Computed values

Compound	System	Functional	Remark	ΔE_seg,surf vs substitutional site in bulk MoSi2, as-cleaved solute position, negative if bound [eV]
C11b MoSi2 with S substituted on Si sites at the (103)[010] symmetric tilt grain boundary	1 solute atom per 0.99 nm²	DFT (r2SCAN)	not checked against measurements	-2.11